Simulation summary

Formula  Symmetry  Case  Functional  Remark  Result
Nb4V2CN5  P3m1  neutral C vacancy, 48-atom cell  AM05  -  density of states N(E) averaged over approximately EF ± 0.4 eV 0.384 states/eV per atom
PdBiSe  No. 198  neutral H(i), 24-atom cell  PBEsol  -  density of states N(E) averaged over approximately EF ± 0.4 eV 0.392 states/eV per atom
Ba6Au2Al  No. 69  neutral Va(Ba) (9-fold site), 27-atom cell  WC  -  density of states N(E) averaged over approximately EF ± 0.4 eV 0.820 states/eV per atom
PdIn2  I4/mcm  neutral Pd vacancy, 24-atom cell  LDA  -  density of states N(E) averaged over approximately EF ± 0.4 eV 0.438 states/eV per atom
La4SnAsS2  No. 10  -  vdW-DF3-opt1  -  density of states N(E) averaged over approximately EF ± 0.4 eV 0.365 states/eV per atom
Nb3Mo4  No. 160  -  r2SCAN+SOC  -  density of states N(E) averaged over approximately EF ± 0.4 eV 0.547 states/eV per atom
W3VS7Te  No. 1  Ta(W) (next to 6 S), 1 in 6  r2SCAN+SOC  -  density of states N(E) averaged over approximately EF ± 0.4 eV 0.367 states/eV per atom
NbW2MoB4  Amm2  -  LDA  doubtful: the average over energy may be far from the value at the Fermi level itself, and can even change the other way  density of states N(E) averaged over approximately EF ± 0.4 eV 0.382 states/eV per atom
TiTa4C4  No. 87  -  HSE06  -  density of states N(E) averaged over approximately EF ± 0.4 eV 0.301 states/eV per atom
LaY5Al4  No. 123  neutral Va(La), 40-atom cell  HSE06  -  density of states N(E) averaged over approximately EF ± 0.4 eV 0.525 states/eV per atom
Hf5ZrC6  No. 164  neutral Va(Hf) (site 1 of 3), 36-atom cell  r2SCAN  -  density of states N(E) averaged over approximately EF ± 0.4 eV 0.274 states/eV per atom
Sr2Pd4Zn5  No. 69  -  r2SCAN+SOC  -  density of states N(E) averaged over approximately EF ± 0.4 eV 0.342 states/eV per atom
antiperovskite Co3CuN  -  -  r2SCAN+rVV10  -  density of states N(E) averaged over approximately EF ± 0.4 eV 0.541 states/eV per atom; spin polarisation of the electronic states near the Fermi level -68.04 %; highest spin moment of any atom 1.630 μ_B
MoPt2-type WPt2  -  Ag(W), 1 in 9  r2SCAN+rVV10  -  density of states N(E) averaged over approximately EF ± 0.4 eV 0.544 states/eV per atom
ZrTi2N3  No. 164  O(N) (site 2 of 4), 1 in 24  r2SCAN+D3(BJ)-ATM  -  density of states N(E) averaged over approximately EF ± 0.4 eV 0.382 states/eV per atom
Nb2Si3C5  No. 156  B(C) (site 3 of 5), 1 in 20  r2SCAN+rVV10  -  density of states N(E) averaged over approximately EF ± 0.4 eV 0.318 states/eV per atom
NiAs-type PtSn  -  -  r2SCAN  -  density of states N(E) averaged over approximately EF ± 0.4 eV 0.314 states/eV per atom
InGa3  P4mm  Ge substituting for In, 1 in 8  r2SCAN  -  density of states N(E) averaged over approximately EF ± 0.4 eV 0.380 states/eV per atom
ZrTiTe4  P2/m  neutral Zr-on-Ti antisite, 24-atom cell  r2SCAN+D3(BJ)-ATM  -  density of states N(E) averaged over approximately EF ± 0.4 eV 0.361 states/eV per atom
Sr2Rh4NiSb3  No. 115  neutral Va(Sb) (4-fold site), 30-atom cell  r2SCAN+rVV10  -  density of states N(E) averaged over approximately EF ± 0.4 eV 0.702 states/eV per atom; spin polarisation of the electronic states near the Fermi level -19.28 %; cell spin magnetic moment 4.043 μ_B; highest spin moment of any atom 0.909 μ_B
LaYIn6  No. 187  neutral Y(In) (site 2 of 2), 24-atom cell  HSE03  -  density of states N(E) averaged over approximately EF ± 0.4 eV 0.385 states/eV per atom
PtGaSi  No. 129  neutral Va(Si), 24-atom cell  r2SCAN  -  density of states N(E) averaged over approximately EF ± 0.4 eV 0.366 states/eV per atom
Pd9CuZn2  P4/mmm  Al substituting for Zn, 1 in 8  r2SCAN-L  -  density of states N(E) averaged over approximately EF ± 0.4 eV 0.837 states/eV per atom
CaMgIn  No. 157  -  HSEsol  -  density of states N(E) averaged over approximately EF ± 0.4 eV 0.476 states/eV per atom